Calculated properties

crystal  symmetry  method  remark  formation energy [eV/atom]
MgIrNi<sub>2</sub>C (magnesium iridium nickel carbide)  P4/mmm  PET-OMat-S (machine-learned potential)  -  -0.15
Y3RuZn2  P4/mmm  r2SCAN  -  -0.41
Rh-Pt-Sn compound RhPt<sub>2</sub>Sn  P4/mmm  r2SCAN+rVV10  -  -0.41
ScPb<sub>2</sub>TaO<sub>6</sub> (scandium lead tantalum oxide)  Amm2  LDA  -  -2.68
CsRbV<sub>2</sub>N<sub>4</sub> (cesium rubidium vanadium nitride)  F-43m  RPA@r2SCAN  -  -0.70
Zr<sub>3</sub>S<sub>5</sub>Se  R3  rVV10  -  -1.64
ordered GaP<sub>0.5</sub>Sb<sub>0.5</sub>  Cm  LDA  -  -0.22
Nb-Mn-Ru compound NbMnRu<sub>2</sub>  P4/mmm  r2SCAN-L  doubtful: it includes the strain energy of another functional's geometry  -0.26